First-principles data

## LaP7 (space group P21/c), free holes
r2SCAN with spin–orbit coupling results
remark: The undoped crystal's own electrons and holes change the coefficient by 10 μV/K or more up to 10¹⁹ per cm³ at 900 K, and the second set's often at heavier doping and lower temperature too. Those values hang on the gap, and on giving electrons and holes the same relaxation time. r2SCAN usually makes a gap too narrow. HSE06 gives these bands a gap of 1.43 eV
S (600 K, doping 1e+18 cm⁻³): 723 μV K⁻¹
S (600 K, doping 1e+19 cm⁻³): 525 μV K⁻¹
S (600 K, doping 1e+20 cm⁻³): 328 μV K⁻¹
S (600 K, doping 1e+21 cm⁻³): 134 μV K⁻¹

## Ag3Cu3P2S8 (space group P1), free holes
HSE06 with spin–orbit coupling results
peak τ-scaled power factor σS²/τ at room temperature under the constraint abs(S) ≥ 100 μV K⁻¹: 3.8 ×10¹⁰ W/(m K² s)